[r²SCAN+rVV10] unsupported 4-cation-layer (101) slab cleaved from ferroelectric o-HfO2 (Pca21), polarization along c, per 36 Å² cell: 3 H2O on each side, 1 H⁺ removed from the positive side and added to the negative side (remark: not checked against measurements; sensitive to the arrangement of H): E_vac(P+ face) − E_vac(P− face) = 1.15 eV, IP − IP_bare (each from the bulk valence band edge and averaged over both faces) = -0.27 eV
[LDA on r²SCAN+rVV10 geometries] unsupported 6-cation-layer (001) slab cleaved from ferroelectric o-Hf0.5Zr0.5O2 (Pca21), polar c axis, alternating Hf and Zr planes, 1×2 supercell, 3 OH⁻ adsorbed on the positive surface and 3 H⁺ on the negative surface per 53 Å² cell (remark: not checked against measurements; sensitive to the arrangement of H): E_vac(P+ face) − E_vac(P− face) = 0.63 eV
[r²SCAN on r²SCAN+rVV10 geometries] unsupported 7-cation-layer (101) slab cleaved from ferroelectric o-ZrO2 (Pca21), bulk P ∥ c, clean slab (remark: not checked against measurements; it may have no barrier to the lower form; only metastable): E_vac(P+ face) − E_vac(P− face) = -1.42 eV